Calculations on an In atom (neighbours O at 2.07, 2.12, 2.13, 2.14 and 2.36 Å; nearest metal Zn at 3.20 Å; 2.57 Å from the defect) at an O vacancy (charge +2; the missing O was bonded to 1 In, 1 Ga and 1 Zn; nearest metals Zn at 2.3 Å, In at 2.6 Å, Ga at 2.7 Å, Zn at 3.2 Å and In at 3.4 Å) in InGaZnO<sub>4</sub> with an amorphous structure with r2SCAN meta-GGA (remark: not checked against measurements; a learned potential made the glass; without the cell's charged background, about 0.2 eV higher per unit of positive charge; with the core hole its sign may differ) yield an initial-state indium 1s core-electron binding energy minus its mean value in the film without defects of 0.23 eV and an In 1s binding energy shift without final-state effects, relative to the same atom in the absence of the defect of 0.57 eV. With r2SCAN meta-GGA, we obtain for an In atom (with a share of the trapped electrons; neighbours O at 2.10, 2.15, 2.19 and 2.31 Å; nearest metal In at 2.80 Å; 2.64 Å from the defect) at interstitial H (charge -1; as a hydroxyl; nearest metals Ga at 2.4 Å, In at 2.6 Å, Zn at 2.9 Å, Ga at 3.1 Å and Ga at 3.3 Å) in non-crystalline In–Ga–Zn oxide with [In]:[Ga]:[Zn] = 1:1:2 (remark: not checked against measurements; a learned potential made the glass; metals trap two of the electrons, and in HSE06 such forms are almost never as stable as charge +1; includes a lasting rearrangement of the glass; without the cell's charged background, about 0.2 eV higher per unit of positive charge; with the core hole its sign may differ) an initial-state indium 1s core-electron binding energy minus its mean value in the film without defects of 0.12 eV and an In 1s binding energy shift without final-state effects, relative to the same atom in the absence of the defect of 0.34 eV. With r2SCAN meta-GGA, we obtain for an In atom (bonded to 5 O and 1 H; to 6 O without the defect; 2.02 Å from the defect) at an O vacancy holding one H (charge -1; as H on metal; the missing O was bonded to 2 In and 2 Zn; nearest metals In at 2.1 Å, Zn at 2.2 Å, Zn at 2.3 Å, In at 2.4 Å and In at 2.8 Å) in non-crystalline In–Ga–Zn oxide with [In]:[Ga]:[Zn] = 4:2:3 (remark: not checked against measurements; a learned potential made the glass; it may ionize in a larger cell; metals trap two of the electrons, and in HSE06 such forms are almost never as stable as charge +1; without the cell's charged background, about 0.2 eV higher per unit of positive charge; with the core hole its sign may differ) an initial-state indium 1s core-electron binding energy minus its mean value in the film without defects of 0.48 eV and an In 1s binding energy shift without final-state effects, relative to the same atom in the absence of the defect of 0.34 eV. With r2SCAN meta-GGA, we obtain for an In atom (neighbours O at 2.11, 2.16, 2.18, 2.30, 2.45 and 2.47 Å; nearest metal Zn at 2.95 Å) in a-In-Zn-O (cation ratio In:Zn = 1:1) (quenched, defect-free, sample ID 3) (remark: not checked against measurements; a learned potential made the glass) an initial-state indium 1s core-electron binding energy minus its mean value in the film without defects of 0.68 eV. Calculations on an In atom (bonded to 4 O; 3.88 Å from the defect) at an O vacancy holding two H (charge +2; as one H on metal and a hydroxyl; the missing O was bonded to 4 In and 1 Zn; nearest metals Zn at 2.0 Å, In at 2.3 Å, In at 2.6 Å, In at 2.7 Å and In at 2.8 Å) in a-In-Zn-O (cation ratio In:Zn = 5:1) with r2SCAN meta-GGA (remark: not checked against measurements; a learned potential made the glass; without the cell's charged background, about 0.2 eV higher per unit of positive charge; with the core hole its sign may differ) yield an initial-state indium 1s core-electron binding energy minus its mean value in the film without defects of 0.18 eV and an In 1s binding energy shift without final-state effects, relative to the same atom in the absence of the defect of 0.03 eV. With r2SCAN meta-GGA, we obtain for an In atom (bonded to 5 O and 1 H; to 5 O without the defect; 1.96 Å from the defect) at interstitial H (charge -1; as H on metal; nearest metals In at 1.9 Å, In at 2.0 Å, Zn at 3.1 Å, Zn at 3.3 Å and Zn at 3.5 Å) in non-crystalline In–Ga–Zn oxide with [In]:[Ga]:[Zn] = 2:1:2 (remark: not checked against measurements; a learned potential made the glass; usually not the lowest form at this charge; includes a lasting rearrangement of the glass; without the cell's charged background, about 0.2 eV higher per unit of positive charge; with the core hole its sign may differ) an initial-state indium 1s core-electron binding energy minus its mean value in the film without defects of -0.26 eV and an In 1s binding energy shift without final-state effects, relative to the same atom in the absence of the defect of -0.53 eV. Calculations on an In atom (bonded to 6 O; 3.97 Å from the defect) at an O vacancy holding two H (charge +2; as one H on metal and a hydroxyl; the missing O was bonded to 3 Ga; nearest metals Ga at 1.8 Å, Ga at 2.4 Å, Ga at 2.8 Å, Ga at 2.9 Å and Ga at 3.1 Å) in non-crystalline In–Ga–Zn oxide with [In]:[Ga]:[Zn] = 1:4:1 with r2SCAN meta-GGA (remark: not checked against measurements; a learned potential made the glass; without the cell's charged background, about 0.2 eV higher per unit of positive charge; with the core hole its sign may differ) yield an initial-state indium 1s core-electron binding energy minus its mean value in the film without defects of -0.11 eV and an In 1s binding energy shift without final-state effects, relative to the same atom in the absence of the defect of -0.12 eV. Calculations on an In atom (bonded to 5 O; to 6 O without the defect; 2.39 Å from the defect) at an O vacancy holding two H (charge +2; as one H on metal and a hydroxyl; the missing O was bonded to 1 In and 2 Ga; nearest metals Ga at 1.8 Å, Ga at 1.9 Å, In at 2.4 Å, Ga at 3.4 Å and In at 3.8 Å) in a-In-Ga-O (cation ratio In:Ga = 1:1) with r2SCAN meta-GGA (remark: not checked against measurements; a learned potential made the glass; without the cell's charged background, about 0.2 eV higher per unit of positive charge; with the core hole its sign may differ) yield an initial-state indium 1s core-electron binding energy minus its mean value in the film without defects of 0.14 eV and an In 1s binding energy shift without final-state effects, relative to the same atom in the absence of the defect of 0.46 eV. With r2SCAN meta-GGA, we obtain for an In atom (bonded to 5 O; to 6 O without the defect; 2.01 Å from the defect) at an O vacancy (charge 0; the missing O was bonded to 3 In; nearest metals In at 1.9 Å, In at 1.9 Å, In at 2.0 Å, Ga at 3.5 Å and In at 3.8 Å) in amorphous In-Ga-Zn oxide (In:Ga:Zn = 3:1:1) (remark: not checked against measurements; a learned potential made the glass; with the core hole its sign may differ) an initial-state indium 1s core-electron binding energy minus its mean value in the film without defects of 0.68 eV and an In 1s binding energy shift without final-state effects, relative to the same atom in the absence of the defect of 0.59 eV. With r2SCAN meta-GGA, we obtain for an In atom (bonded to 5 O; to 4 O without the defect; 3.26 Å from the defect) at an O vacancy holding one H (charge -1; as H on metal; the missing O was bonded to 3 In and 1 Zn; nearest metals In at 2.0 Å, In at 2.1 Å, Zn at 2.3 Å, In at 2.5 Å and Zn at 3.3 Å) in non-crystalline In–Ga–Zn oxide with [In]:[Ga]:[Zn] = 2:1:1 (remark: not checked against measurements; a learned potential made the glass; it may ionize in a larger cell; metals trap two of the electrons, and in HSE06 such forms are almost never as stable as charge +1; includes a lasting rearrangement of the glass; without the cell's charged background, about 0.2 eV higher per unit of positive charge; with the core hole its sign may differ) an initial-state indium 1s core-electron binding energy minus its mean value in the film without defects of -0.31 eV and an In 1s binding energy shift without final-state effects, relative to the same atom in the absence of the defect of -0.22 eV. With r2SCAN meta-GGA, we obtain for an In atom (bonded to 5 O; 3.33 Å from the defect) at an O vacancy holding one H (charge +1; as H on metal; the missing O was bonded to 4 Zn; nearest metals Zn at 1.8 Å, Zn at 1.8 Å, Zn at 2.4 Å, Zn at 2.9 Å and Zn at 3.1 Å) in a-In-Zn-O (cation ratio In:Zn = 1:5) (remark: not checked against measurements; a learned potential made the glass; without the cell's charged background, about 0.2 eV higher per unit of positive charge; with the core hole its sign may differ) an initial-state indium 1s core-electron binding energy minus its mean value in the film without defects of 0.00 eV and an In 1s binding energy shift without final-state effects, relative to the same atom in the absence of the defect of -0.46 eV. Calculations on an In atom (with a share of the trapped electrons; neighbours O at 2.21, 2.25, 2.33 and 2.35 Å; nearest metal Ga at 3.17 Å; 1.75 Å from the defect) at an O vacancy (charge 0; the missing O was bonded to 2 In and 1 Ga; nearest metals In at 1.8 Å, In at 2.3 Å, Ga at 2.6 Å, Ga at 3.0 Å and Ga at 3.3 Å) in amorphous In-Ga-Zn oxide (In:Ga:Zn = 3:2:1) with r2SCAN meta-GGA (remark: not checked against measurements; a learned potential made the glass; it may ionize in a larger cell; with the core hole its sign may differ) yield an initial-state indium 1s core-electron binding energy minus its mean value in the film without defects of -0.01 eV and an In 1s binding energy shift without final-state effects, relative to the same atom in the absence of the defect of -0.09 eV. With r2SCAN meta-GGA, we obtain for an In atom (bonded to 6 O; 3.23 Å from the defect) at interstitial H (charge -1; as H on metal; nearest metals In at 1.9 Å, In at 1.9 Å, Ga at 2.5 Å, Ga at 2.6 Å and In at 3.2 Å) in a-In-Ga-O (cation ratio In:Ga = 2:1) (remark: not checked against measurements; a learned potential made the glass; usually not the lowest form at this charge; includes a lasting rearrangement of the glass; without the cell's charged background, about 0.2 eV higher per unit of positive charge; with the core hole its sign may differ) an initial-state indium 1s core-electron binding energy minus its mean value in the film without defects of -0.50 eV and an In 1s binding energy shift without final-state effects, relative to the same atom in the absence of the defect of -0.34 eV. With r2SCAN meta-GGA, we obtain for an In atom (bonded to 6 O; 2.52 Å from the defect) at an O vacancy holding one H (charge +1; as H on metal; the missing O was bonded to 3 In; nearest metals In at 2.0 Å, In at 2.3 Å, In at 2.5 Å, Zn at 3.6 Å and In at 3.7 Å) in non-crystalline In–Ga–Zn oxide with [In]:[Ga]:[Zn] = 3:1:2 (remark: not checked against measurements; a learned potential made the glass; without the cell's charged background, about 0.2 eV higher per unit of positive charge; with the core hole its sign may differ) an initial-state indium 1s core-electron binding energy minus its mean value in the film without defects of 0.40 eV and an In 1s binding energy shift without final-state effects, relative to the same atom in the absence of the defect of 0.49 eV. With r2SCAN meta-GGA, we obtain for an In atom (bonded to 4 O and 1 H; to 5 O without the defect; 1.82 Å from the defect) at interstitial H (charge -1; as H on metal; nearest metals Zn at 1.6 Å, In at 1.8 Å, In at 3.0 Å, Ga at 3.2 Å and In at 3.2 Å) in non-crystalline In–Ga–Zn oxide with [In]:[Ga]:[Zn] = 4:1:1 (remark: not checked against measurements; a learned potential made the glass; usually not the lowest form at this charge; without the cell's charged background, about 0.2 eV higher per unit of positive charge; with the core hole its sign may differ) an initial-state indium 1s core-electron binding energy minus its mean value in the film without defects of 0.34 eV and an In 1s binding energy shift without final-state effects, relative to the same atom in the absence of the defect of -0.30 eV. Calculations on an In atom (bonded to 5 O and 1 H; to 5 O without the defect; 2.00 Å from the defect) at interstitial H (charge -1; as H on metal; nearest metals In at 1.7 Å, In at 2.0 Å, In at 3.0 Å, In at 3.1 Å and In at 3.1 Å) in In<sub>2</sub>O<sub>3</sub> with an amorphous structure with r2SCAN meta-GGA (remark: not checked against measurements; a learned potential made the glass; usually not the lowest form at this charge; includes a lasting rearrangement of the glass; without the cell's charged background, about 0.2 eV higher per unit of positive charge; with the core hole its sign may differ) yield an initial-state indium 1s core-electron binding energy minus its mean value in the film without defects of 0.15 eV and an In 1s binding energy shift without final-state effects, relative to the same atom in the absence of the defect of 0.00 eV. Calculations on an In atom (bonded to 5 O; 3.94 Å from the defect) at interstitial H (charge -1; as a hydroxyl; nearest metals Zn at 2.5 Å, In at 2.7 Å, Zn at 2.7 Å, In at 3.0 Å and Ga at 3.1 Å) in non-crystalline In–Ga–Zn oxide with [In]:[Ga]:[Zn] = 2:2:1 with r2SCAN meta-GGA (remark: not checked against measurements; a learned potential made the glass; metals trap two of the electrons, and in HSE06 such forms are almost never as stable as charge +1; without the cell's charged background, about 0.2 eV higher per unit of positive charge; with the core hole its sign may differ) yield an initial-state indium 1s core-electron binding energy minus its mean value in the film without defects of -0.36 eV and an In 1s binding energy shift without final-state effects, relative to the same atom in the absence of the defect of 0.03 eV. With r2SCAN meta-GGA, we obtain for an In atom (bonded to 6 O; 2.96 Å from the defect) at interstitial H (charge +1; as a hydroxyl; nearest metals Ga at 2.3 Å, In at 2.6 Å, In at 2.8 Å, In at 3.0 Å and In at 3.0 Å) in a-In-Ga-O (cation ratio In:Ga = 3:1) (remark: not checked against measurements; a learned potential made the glass; without the cell's charged background, about 0.2 eV higher per unit of positive charge; with the core hole its sign may differ) an initial-state indium 1s core-electron binding energy minus its mean value in the film without defects of -0.56 eV and an In 1s binding energy shift without final-state effects, relative to the same atom in the absence of the defect of 0.23 eV. With r2SCAN meta-GGA, we obtain for an In atom (bonded to 5 O; 3.46 Å from the defect) at an O vacancy holding two H (charge 0; as two H on metals; the missing O was bonded to 3 In and 1 Zn; nearest metals In at 2.0 Å, In at 2.5 Å, Zn at 2.5 Å, In at 2.7 Å and In at 2.8 Å) in amorphous In-Ga-Zn oxide (In:Ga:Zn = 5:1:3) (remark: not checked against measurements; a learned potential made the glass; includes a lasting rearrangement of the glass; with the core hole its sign may differ) an initial-state indium 1s core-electron binding energy minus its mean value in the film without defects of -0.28 eV and an In 1s binding energy shift without final-state effects, relative to the same atom in the absence of the defect of 0.09 eV. Calculations on an In atom (bonded to 6 O; 3.65 Å from the defect) at an O vacancy holding two H (charge 0; as two H on metals; the missing O was bonded to 1 In and 3 Ga; nearest metals Ga at 2.1 Å, Ga at 2.1 Å, In at 2.3 Å, Ga at 2.8 Å and In at 3.5 Å) in a-In-Ga-O (cation ratio In:Ga = 1:5) with r2SCAN meta-GGA (remark: not checked against measurements; a learned potential made the glass; with the core hole its sign may differ) yield an initial-state indium 1s core-electron binding energy minus its mean value in the film without defects of -0.19 eV and an In 1s binding energy shift without final-state effects, relative to the same atom in the absence of the defect of -0.15 eV. With r2SCAN meta-GGA, we obtain for an In atom (bonded to 5 O; 3.12 Å from the defect) at an O vacancy holding two H (charge 0; as two H on metals; the missing O was bonded to 1 In, 1 Ga and 1 Zn; nearest metals Ga at 2.2 Å, Zn at 2.2 Å, In at 2.3 Å, Zn at 3.3 Å and Zn at 3.5 Å) in non-crystalline In–Ga–Zn oxide with [In]:[Ga]:[Zn] = 1:3:6 (remark: not checked against measurements; a learned potential made the glass; with the core hole its sign may differ) an initial-state indium 1s core-electron binding energy minus its mean value in the film without defects of -0.19 eV and an In 1s binding energy shift without final-state effects, relative to the same atom in the absence of the defect of 0.03 eV. Calculations on an In atom (with a share of the trapped electrons; neighbours O at 2.12, 2.24, 2.31 and 2.32 Å; nearest metal In at 3.04 Å; 1.41 Å from the defect) at an O vacancy (charge 0; the missing O was bonded to 3 In; nearest metals In at 1.4 Å, In at 2.1 Å, In at 2.4 Å, In at 3.3 Å and In at 3.3 Å) in a-In-Zn-O (cation ratio In:Zn = 2:1) with r2SCAN meta-GGA (remark: not checked against measurements; a learned potential made the glass; with the core hole its sign may differ) yield an initial-state indium 1s core-electron binding energy minus its mean value in the film without defects of 0.66 eV and an In 1s binding energy shift without final-state effects, relative to the same atom in the absence of the defect of 0.54 eV. Calculations on an In atom (bonded to 6 O; 3.86 Å from the defect) at interstitial H (charge -1; as H on metal; nearest metals In at 1.8 Å, In at 2.1 Å, In at 2.8 Å, In at 2.8 Å and In at 2.8 Å) in non-crystalline In–Ga–Zn oxide with [In]:[Ga]:[Zn] = 10:1:1 with r2SCAN meta-GGA (remark: not checked against measurements; a learned potential made the glass; usually not the lowest form at this charge; without the cell's charged background, about 0.2 eV higher per unit of positive charge; with the core hole its sign may differ) yield an initial-state indium 1s core-electron binding energy minus its mean value in the film without defects of 0.05 eV and an In 1s binding energy shift without final-state effects, relative to the same atom in the absence of the defect of -0.07 eV.